DFT results

DFT-r2SCAN run on WZn3N4 in I-42m, #121 finished: ΔE_f = -0.41 eV atom⁻¹
DFT-r2SCAN run on Lu4C3 in I-43d, #220 finished: ΔE_f = -0.50 eV atom⁻¹
r2SCAN+rVV10 run on CsCuMoSe4 in I-4 finished: ΔE_f = -0.74 eV atom⁻¹
DFT-r2SCAN run on TcScC2 in P63/mmc, #194 finished: ΔE_f = -0.42 eV atom⁻¹
r2SCAN+rVV10 run on CeLi2Br6 in P-31m, #162 finished: ΔE_f = -1.75 eV atom⁻¹
r2SCAN+rVV10 run on CeK2Br6 in P-31m, #162 finished: ΔE_f = -1.84 eV atom⁻¹
r2SCAN+rVV10 run on LuLa7 in P63/mmc, #194 finished: ΔE_f = 0.01 eV atom⁻¹
DFT-r2SCAN run on Au2Ba5O8 in I4/mmm, #139 finished: ΔE_f = -2.12 eV atom⁻¹
r2SCAN+rVV10 run on Cu2KSe2 in I4/mmm, #139 finished: ΔE_f = -0.64 eV atom⁻¹
DFT-r2SCAN run on ZnAu2Ti in P4/mmm, #123 finished: ΔE_f = -0.28 eV atom⁻¹
DFT-PBEsol run on PtRhMg2 in Fm-3m, #225 finished: ΔE_f = -0.64 eV atom⁻¹
DFT-PBEsol run on Bi2SrLiBr in P4/nmm, #129 finished: ΔE_f = -0.98 eV atom⁻¹